Computed values

Task: estimate the SOGGA result for rhombohedral Ga3In2P3Sb2 (R3m).
Answer: ΔH_f -0.1 eV/atom

Task: estimate the MACE-MPA-0 (machine-learned potential) result for Al3BN2P2 (P3m1).
Answer: ΔH_f -0.7 eV/atom

Task: estimate the PET-OMAD-S (machine-learned potential) result for orthorhombic Cu3Mo (Pmm2).
Answer: ΔH_f 0.3 eV/atom

Q: What does PET-OMat-S (machine-learned potential) give for monoclinic V2MoN (C2/m)?
A: The ΔH_f is -0.6 eV/atom.

Task: estimate the PET-MAD-S 1.6 (machine-learned potential) result for SrCaPtZn (F-43m).
Answer: ΔH_f -0.5 eV/atom

Q: What does r2SCAN+rVV10+SOC give for tetragonal Sn2AuAg (P4/mmm)?
A: The ΔH_f is 0.1 eV/atom.

Task: estimate the MACE-MPA-0+D3(BJ) (machine-learned potential) result for rhombohedral HgSnCs2Br6 (R-3).
Answer: ΔH_f -1.4 eV/atom

Task: estimate the PET-OMAD-S (machine-learned potential) result for YPd2Ga (Fm-3m).
Answer: ΔH_f -0.8 eV/atom

Q: What does SevenNet-l3i5 (machine-learned potential) give for monoclinic SnGdO (C2/m)?
A: The ΔH_f is -2.1 eV/atom.

Task: estimate the rSCAN result for trigonal VTaCSi (P-3m1) (remark: doubtful: it includes the strain energy of another functional's geometry).
Answer: ΔH_f -0.6 eV/atom

Task: estimate the MACE-MPA-0 (machine-learned potential) result for rhombohedral Hf3CN (R3m).
Answer: ΔH_f -1.2 eV/atom

Task: estimate the SCAN result for tetragonal Cd4AsPAt2 (I-4).
Answer: ΔH_f -0.4 eV/atom

Q: What does GGA-PBEsol give for tetragonal AuHf (P4/nmm)?
A: The ΔH_f is -0.6 eV/atom.

Q: What does TPSS give for K2GeBr4 (C2/m) (remark: doubtful: it includes the strain energy of another functional's geometry)?
A: The ΔH_f is -1.3 eV/atom.

Task: estimate the PET-OMat-S+D3(BJ) (machine-learned potential) result for Y4ScAlN6 (C2/m).
Answer: ΔH_f -1.7 eV/atom

Q: What does r²SCAN give for orthorhombic HfTiB2 (Amm2)?
A: The ΔH_f is -0.8 eV/atom.

Q: What does GGA-PBEsol give for monoclinic Y2Si2S7 (C2/m)?
A: The ΔH_f is -1.2 eV/atom.

Q: What does LDA give for rhombohedral GaIn4PAs4 (R3m) (remark: doubtful: it includes the strain energy of another functional's geometry)?
A: The ΔH_f is -0.2 eV/atom.

Q: What does RPA@r2SCAN give for HfRhIrSn (F-43m) (remark: doubtful: it includes the strain energy of another functional's geometry)?
A: The ΔH_f is -0.7 eV/atom.

Task: estimate the GGA-PBEsol result for monoclinic Bi5Ti2S12 (C2/m).
Answer: ΔH_f -0.6 eV/atom

Q: What does BEEF-vdW give for Ti4SbN2S (P-6m2)?
A: The ΔH_f is -1.3 eV/atom.

Task: estimate the PET-MAD-S 1.6 (machine-learned potential) result for tetragonal Al4InPSb4 (I-4).
Answer: ΔH_f -0.3 eV/atom

Q: What does mBEEF give for tetragonal CdRb3H5 (I4/mcm)?
A: The ΔH_f is -0.3 eV/atom.

Q: What does PET-MAD-S 1.6 (machine-learned potential) give for Ca6STeSe4 (C2/m)?
A: The ΔH_f is -2.3 eV/atom.

Q: What does GGA-PBEsol give for Te2SeSO8 (Cm)?
A: The ΔH_f is -1.0 eV/atom.

Q: What does rSCAN give for orthorhombic ZnCd3Te3S (Pmm2) (remark: doubtful: it includes the strain energy of another functional's geometry)?
A: The ΔH_f is -0.6 eV/atom.

Q: What does HSE give for orthorhombic Ga2Ir4ZrHf (Cmmm)?
A: The ΔH_f is -1.0 eV/atom.

Task: estimate the r2SCAN+rVV10 result for orthorhombic CoTeI (Pmmn).
Answer: ΔH_f -0.3 eV/atom

Task: estimate the MS1 result for triclinic Ge4S7O (P1) (remark: doubtful: it includes the strain energy of another functional's geometry).
Answer: ΔH_f -0.4 eV/atom

Q: What does HSE give for orthorhombic InIrLaCa (Amm2)?
A: The ΔH_f is -0.5 eV/atom.

Task: estimate the LDA result for rhombohedral RhAgS2 (R-3m).
Answer: ΔH_f -0.4 eV/atom

Task: estimate the LDA result for Tl2MgGeS4 (I-42m).
Answer: ΔH_f -0.7 eV/atom